DFT results

- decomposition of surface-bound HCOOH to surface-bound CHOH and O on Mo(321) with 5.4 coadsorbed I atoms per nm², 1.11 nm² cell: r2SCAN+rVV10//rev-vdW-DF2 (remark: the same calculation in rev-vdW-DF2 missed its lab check on clean surfaces' barriers; the layer rearranges into a higher form than its reference, and a lower one may exist) activation barrier from the adsorbed reactant 0.28 eV, reverse activation barrier from the separately adsorbed products 1.29 eV, energy of the transition state less that on the clean surface, both relative to the gas 1.08 eV
- adsorbed CH3CH2CH3 → adsorbed CH3CHCH3 + adsorbed H on θ-CuAl2(101) with Al/Cu termination: rev-vdW-DF2 (remark: this method missed its lab check) activation barrier from the adsorbed reactant 1.49 eV, energy of the transition state relative to the gas-phase reactant 1.21 eV
- reaction Ir(C2H4)2(acac)* → Ir(C2H4)2* + acac* on Ir(211) precovered with 2.2 Si per nm², 1.82 nm² cell, acac: acetylacetonate: r2SCAN+rVV10//rev-vdW-DF2 (remark: the same calculation in rev-vdW-DF2 missed its lab check on clean surfaces' barriers; an adsorbed state may be short-lived) activation barrier from the adsorbed reactant 0.62 eV
- the reaction N2H4* → 2 NH2* on Ru(10-15) precovered with 8.9 NH per nm², 1.35 nm² cell: r2SCAN+rVV10//rev-vdW-DF2 (remark: the same calculation in rev-vdW-DF2 missed its lab check on clean surfaces' barriers; the layer rearranges into a higher form than its reference, and a lower one may exist) activation barrier from the adsorbed reactant 0.74 eV, reverse activation barrier from the separately adsorbed products 3.07 eV, energy of the transition state less that on the clean surface, both relative to the gas 1.30 eV
- reaction Al(CH3)2Cl* → Al(CH3)Cl* + CH3* on the Al/Ni termination of NiAl(110) precovered by CO at 8.5 per nm², 0.94 nm² cell: RPBE//rev-vdW-DF2 (remark: the barrier may be too high, as the path starts above the reactants' lowest state; the reactant is unbound in this method, so this means little) activation barrier from the adsorbed reactant 0.97 eV
- scission of surface-bound CH2OH into surface-bound CH2 and OH on Rh(100): optB88-vdW//rev-vdW-DF2 (remark: the same calculation in rev-vdW-DF2 missed its lab check) activation barrier from the adsorbed reactant 0.64 eV
- reaction Co(iPr-dad)2* → Co(iPr-dad)* + iPr-dad* on Co/Si-terminated CoSi(100) precovered with 15.4 Si per nm², 1.56 nm² cell, iPr-dad: 1,4-diisopropyl-1,4-diazabutadiene: optB88-vdW//rev-vdW-DF2 (remark: the same calculation in rev-vdW-DF2 missed its lab check on clean surfaces' barriers; the surface itself rearranges; an adsorbed state may be short-lived; the barrier may be far too high, as the path may not begin at the reactant's lowest pose; the layer is metastable; only an estimate, as no saddle converged) activation barrier from the adsorbed reactant 0.69 eV
- reaction CpH* → (Cp)* + H* on Si-terminated HfSi(210) (axes b < c < a): r2SCAN+rVV10//rev-vdW-DF2 (remark: the same calculation in rev-vdW-DF2 missed its lab check; the saddle is mainly another motion than the bond's breaking) activation barrier from the adsorbed reactant 0.45 eV, energy of the transition state relative to the gas-phase reactant -0.79 eV
- the reaction Co(EtCp)2* → Co(cyclo[C(CHCH3)CHCHCHCH])(EtCp)* + H* on Si-terminated CoSi2(111) precovered with 2.7 N(CH3)2 per nm², 1.49 nm² cell: optB88-vdW//rev-vdW-DF2 (remark: the same calculation in rev-vdW-DF2 missed its lab check on clean surfaces' barriers) activation barrier from the adsorbed reactant 1.29 eV, energy of the transition state relative to the gas-phase reactant -0.36 eV, energy of the transition state less that on the clean surface, both relative to the gas 0.21 eV
- decomposition of SiClI2* to SiClI* and I* on the Sc/Si-terminated (010) surface of ScSi indexed with c < a < b: rev-vdW-DF2 (remark: this method missed its lab check; further bonds break past the saddle) activation barrier from the adsorbed reactant 0.04 eV
- reaction SiH2Cl2* → SiH2Cl* + Cl* on Si-terminated PtSi(011) (axes b < a < c) precovered with 3.8 CH3 per nm², 1.58 nm² cell: r2SCAN+rVV10//rev-vdW-DF2 (remark: the same calculation in rev-vdW-DF2 missed its lab check on clean surfaces' barriers) activation barrier from the adsorbed reactant 0.42 eV, reverse activation barrier from the separately adsorbed products 2.06 eV, energy of the transition state relative to the gas-phase reactant -0.04 eV, energy of the transition state less that on the clean surface, both relative to the gas -0.05 eV
- reaction Al(C2H5)3* → Al(C2H5)2* + C2H5* on Al-terminated γ-TiAl(110) precovered with 7.3 Br per nm², 1.37 nm² cell: r2SCAN+rVV10//rev-vdW-DF2 (remark: the same calculation in rev-vdW-DF2 missed its lab check on clean surfaces' barriers; the surface itself rearranges; the layer has a lower arrangement that the search missed; the saddle has no imaginary mode on a rigid slab; may include a further rebuilding of the surface; the saddle is mainly another motion than the bond's breaking; the slab's lower magnetic state isn't used) activation barrier from the adsorbed reactant 0.57 eV
- reaction Ta((CH3)3CN)(HN(CH3)2)(NH)* → Ta((CH3)3CN)(NH)* + HN(CH3)2* on N-terminated ε-TaN(10-11): RPBE//rev-vdW-DF2 (remark: the saddle is mainly another motion than the bond's breaking) activation barrier from the adsorbed reactant 1.22 eV
- elementary step Al(CH3)2Cl* → Al(CH3)Cl* + CH3* on RuAl(110) with mixed Al/Ru termination: r2SCAN+rVV10//rev-vdW-DF2 (remark: the same calculation in rev-vdW-DF2 missed its lab check; it probably has a faster way to split; the slab's lower magnetic state isn't used) activation barrier from the adsorbed reactant 0.11 eV, energy of the transition state relative to the gas-phase reactant -2.13 eV
- the reaction Ni(CH2CHCH2)(Cp)* → Ni(Cp)* + CH2CHCH2* on Ni/Si-terminated NiSi(111) precovered with 2.6 H per nm², 1.16 nm² cell: r2SCAN+rVV10//rev-vdW-DF2 (remark: the same calculation in rev-vdW-DF2 missed its lab check on clean surfaces' barriers; the layer rearranges into a higher form than its reference, and a lower one may exist; the barrier may be too high, as the path starts above the reactants' lowest state) activation barrier from the adsorbed reactant 0.82 eV
- the reaction CH3C(O)CHC(CH2)O* → CH3CCHC(CH2)O* + O* on Al-terminated Ni2Al3(10-11): optB88-vdW//rev-vdW-DF2 (remark: the same calculation in rev-vdW-DF2 missed its lab check) activation barrier from the adsorbed reactant 0.44 eV